Calculated properties

At the PBEsol (partly with r2SCAN force constants) + T-matrix and Boltzmann transport level, interstitial Na in cubic diamond (C) (BTE-RTA, T = 300 K, q = -1, n_def = 1e20 cm⁻³, carrier-phonon scattering not included) (remark: the same calculation in r2SCAN missed its lab check on dopants that give free carriers; from a small supercell, whose images affect the defect strongly) shows a frequency up to which the spectral thermal conductivity integrates to 50% of κ_lat of 3.7 THz and a mean free path below which phonons carry 50% of the heat of 2400 nm.

At the r2SCAN + T-matrix and Boltzmann transport level, an In substitutional on Zn in TeZn (BTE-RTA, T = 300 K, q = +1, n_def = 1e20 cm⁻³, carrier-phonon scattering not included) (remark: this method missed its lab check on dopants that give free carriers; the defect's scattering is probably a little low; the change in the bonds probably reaches beyond the atoms calculated) shows a frequency up to which the spectral thermal conductivity integrates to 50% of κ_lat of 0.96 THz and a mean free path below which phonons carry 50% of the heat of 400 nm.